{"compound": "non-crystalline InGaZnO4", "system": "In atom (bonded to 6 O; 3.19 Å from the defect) at interstitial H (charge +1; as a hydroxyl; nearest metals In at 2.4 Å, In at 2.6 Å, Ga at 2.9 Å, In at 3.0 Å and Ga at 3.1 Å)", "method": "r²SCAN", "remark": "such values missed their lab check, which had only other elements; a learned potential made the glass", "C_Q (e²qQ/h) of ¹¹⁵In [MHz]": -155, "asymmetry parameter of the nuclear quadrupole interaction": 0.77}